Task: estimate the transition-state theory on ωB97M-V//r²SCAN+rVV10 result for H2 adsorbed on amorphous SiO2 with 4.1 OH per nm², carrying the product of O-H* + Ru(EtCp)(NC4H4) → O-Ru(EtCp)* + pyrrole (1.45 nm² cell) (remark: not checked against measurements; one patch of a glass that a learned potential made; the precursor's own reaction is doubtful; the slab has a lower form).
Answer: E$_a$(molecular desorption, 250 °C) in the Arrhenius rate law 0.35 eV, 150 °C rate constant for desorption as the intact molecule, as log10(k/s⁻¹) 11.0, 250 °C rate constant for desorption as the intact molecule, as log10(k/s⁻¹) 11.8, 350 °C rate constant for desorption as the intact molecule, as log10(k/s⁻¹) 12.3 and 450 °C rate constant for desorption as the intact molecule, as log10(k/s⁻¹) 12.7

Q: What does transition-state theory on ωB97M-V//r²SCAN+rVV10 give for H2O adsorbed on a full inhibitor layer of isopropanol (bound by iPrOH + OH* → C3H7O* + H2O; 5.0 per nm²) on amorphous HfO$_2$ with 6.7 OH/nm² (cell footprint 1.19 nm²) (remark: r2SCAN+rVV10 missed its lab check on layers' densities and losses; one patch of a glass that a learned potential made)?
A: The E$_a$(molecular desorption, 250 °C) in the Arrhenius rate law is 0.70 eV, the 150 °C rate constant for desorption as the intact molecule, as log10(k/s⁻¹) is 8.3, the 250 °C rate constant for desorption as the intact molecule, as log10(k/s⁻¹) is 9.9, the 350 °C rate constant for desorption as the intact molecule, as log10(k/s⁻¹) is 11.0 and the 450 °C rate constant for desorption as the intact molecule, as log10(k/s⁻¹) is 11.7.

Task: estimate the transition-state theory on optB88-vdW//r²SCAN+rVV10 result for tricarbonyl(cycloheptatriene)molybdenum adsorbed on a full inhibitor layer of trimethoxy(propyl)silane (bound by Si(nPr)(OMe)3 → SiC5H13O2* + CH3O*; 1.7 per nm²) on bare TiN(100) (1.78 nm² cell) (remark: not checked against measurements; with estimated vibrations).
Answer: E$_a$(molecular desorption, 250 °C) in the Arrhenius rate law 1.02 eV, 150 °C rate constant for desorption as the intact molecule, as log10(k/s⁻¹) 8.0, 250 °C rate constant for desorption as the intact molecule, as log10(k/s⁻¹) 10.3 and 350 °C rate constant for desorption as the intact molecule, as log10(k/s⁻¹) 11.9

Task: estimate the transition-state theory on r²SCAN+rVV10 result for tricarbonyl(trimethylenemethane)ruthenium adsorbed on a full inhibitor layer of benzenethiol (bound by PhSH → C6H5S* + ½ H2; 1.9 per nm²), less one molecule per cell, on clean ruthenium (0001) surface (cell footprint 1.57 nm²) (remark: not checked against measurements; with estimated vibrations).
Answer: E$_a$(molecular desorption, 250 °C) in the Arrhenius rate law 3.73 eV, log10 A (s⁻¹), molecular desorption, 250 °C 18.2, 150 °C rate constant for desorption as the intact molecule, as log10(k/s⁻¹) -26.3, 250 °C rate constant for desorption as the intact molecule, as log10(k/s⁻¹) -17.8 and 350 °C rate constant for desorption as the intact molecule, as log10(k/s⁻¹) -12.0

Task: estimate the transition-state theory on r²SCAN+rVV10 result for tricarbonyl(trimethylenemethane)ruthenium adsorbed on a full inhibitor layer of aniline (bound by aniline → C6H6N* + ½ H2; 2.7 per nm²), less one molecule per cell, on clean tungsten (110) surface (cell footprint 1.48 nm²) (remark: not checked against measurements; with estimated vibrations).
Answer: E$_a$(molecular desorption, 250 °C) in the Arrhenius rate law 3.47 eV, log10 A (s⁻¹), molecular desorption, 250 °C 20.3, 150 °C rate constant for desorption as the intact molecule, as log10(k/s⁻¹) -21.0, 250 °C rate constant for desorption as the intact molecule, as log10(k/s⁻¹) -13.1 and 350 °C rate constant for desorption as the intact molecule, as log10(k/s⁻¹) -7.7

Task: estimate the transition-state theory on optB88-vdW//r²SCAN+rVV10 result for tetrakis(dimethylamido)zirconium adsorbed on a full inhibitor layer of aniline (bound by aniline + OH* → C6H6N* + H2O; 2.3 per nm²), less one molecule per cell, on hydroxylated monoclinic ZrO2(-111), with 4.5 bridging OH per nm² (1.33 nm² cell) (remark: not checked against measurements; with estimated vibrations).
Answer: E$_a$(molecular desorption, 250 °C) in the Arrhenius rate law 1.98 eV, 150 °C rate constant for desorption as the intact molecule, as log10(k/s⁻¹) 1.7, 250 °C rate constant for desorption as the intact molecule, as log10(k/s⁻¹) 6.2 and 350 °C rate constant for desorption as the intact molecule, as log10(k/s⁻¹) 9.2

Task: estimate the transition-state theory on r²SCAN+rVV10 result for H2O adsorbed on a full inhibitor layer of 1,3-dimethylimidazol-2-ylidene (bound by IMe → C5H7N2* + ½ H2; 3.4 per nm²) on clean copper (111) surface (cell footprint 1.48 nm²) (remark: this method missed its lab check on layers' densities and losses).
Answer: E$_a$(molecular desorption, 250 °C) in the Arrhenius rate law 0.38 eV, log10 A (s⁻¹), molecular desorption, 250 °C 14.8, 150 °C rate constant for desorption as the intact molecule, as log10(k/s⁻¹) 10.3, 250 °C rate constant for desorption as the intact molecule, as log10(k/s⁻¹) 11.2, 350 °C rate constant for desorption as the intact molecule, as log10(k/s⁻¹) 11.8 and 450 °C rate constant for desorption as the intact molecule, as log10(k/s⁻¹) 12.2

Task: estimate the transition-state theory on r²SCAN+rVV10 result for bis(ethylcyclopentadienyl)ruthenium adsorbed on a full inhibitor layer of aniline (bound by aniline + OH* → C6H6N* + H2O; 2.7 per nm²) on a-MoO$_3$ surface (4.1 OH nm⁻²) representing the native oxide of molybdenum (cell footprint 1.46 nm²) (remark: not checked against measurements; one patch of a glass that a learned potential made; with estimated vibrations).
Answer: E$_a$(molecular desorption, 250 °C) in the Arrhenius rate law 0.82 eV, log10 A (s⁻¹), molecular desorption, 250 °C 18.2, 150 °C rate constant for desorption as the intact molecule, as log10(k/s⁻¹) 8.4, 250 °C rate constant for desorption as the intact molecule, as log10(k/s⁻¹) 10.3 and 350 °C rate constant for desorption as the intact molecule, as log10(k/s⁻¹) 11.6

Q: What does transition-state theory on optB88-vdW//r²SCAN+rVV10 give for bis(cyclopentadienyl)ruthenium adsorbed on hydroxylated rutile SnO$_2$(110) with terminal and bridging OH at 4.7 and 4.7 per nm² respectively (cell footprint 1.29 nm²) (remark: not checked against measurements; an electron probably moves on adsorption; sensitive to the slab's thickness)?
A: The E$_a$(molecular desorption, 250 °C) in the Arrhenius rate law is 0.74 eV, the 150 °C rate constant for desorption as the intact molecule, as log10(k/s⁻¹) is 7.6, the 250 °C rate constant for desorption as the intact molecule, as log10(k/s⁻¹) is 9.3, the 350 °C rate constant for desorption as the intact molecule, as log10(k/s⁻¹) is 10.4 and the 450 °C rate constant for desorption as the intact molecule, as log10(k/s⁻¹) is 11.2.